DFT results

crystal  symmetry  system  lab value  functional  remark  result
rocksalt calcia  No. 225  -  band gap = 6.9 eV (rocksalt)  DFT-HSE06  -  calculated electronic band gap 5.31 eV
NiFePt<sub>2</sub>  No. 44  -  -  HSEsol  -  density of electronic states g(E) within roughly 0.2 eV on either side of the Fermi level 0.308 states/eV per atom; spin polarization P close to the Fermi level -18.32 %; maximum atom-resolved spin moment 3.533 μB
Au<sub>2</sub>Ba<sub>4</sub>AsP  No. 10  -  -  DFT-PBEsol  -  θ<sub>D</sub>^el 154.2 K
Pt<sub>3</sub>NiSr<sub>2</sub>Si<sub>4</sub>  No. 115  -  -  PET-OMat-S (machine-learned potential)  -  bulk modulus K 111 GPa
BiLuO<sub>4</sub>  No. 14  +1% uniaxial strain along [001], other dimensions held  -  DFT-r2SCAN  -  E<sub>strained</sub> − E<sub>unstrained</sub> 0.873 meV/atom; applied uniaxial stress (σ > 0 for tension) 2.150 GPa
CoIrZr<sub>2</sub>  No. 166  -  -  DFT-r2SCAN  -  ΔH<sub>f</sub> -0.66 eV/atom
tetragonal URuGa5  P4/mmm, no. 123  -  -  MACE-MPA-0 (machine-learned potential)  not the ground state  ΔH<sub>f</sub> -0.36 eV/atom
TiNb3CrN5  Imm2  -  -  SevenNet-l3i5 (machine-learned potential)  -  V/N 10.3 Å³/atom